Simulation summary

With PBEsol, we obtain for tetragonal Sn9P8S (110) (space group I4/mmm) (alt. termination) a specific surface energy of 0.52 J/m2.
Calculations on orthorhombic Nb3GeC (131) (space group Cmcm) with r2SCAN yield a specific surface energy of 2.19 J/m2.
Calculations on the (210) surface of rock-salt SnSe (space group Fm-3m) with r²SCAN+rVV10 (remark: perhaps lowered by a distortion) yield a specific surface energy of 0.33 J/m2.
Calculations on tetragonal SrMg6Cd2 (001) (space group P4/mmm) with r2SCAN yield a specific surface energy of 0.81 J/m2.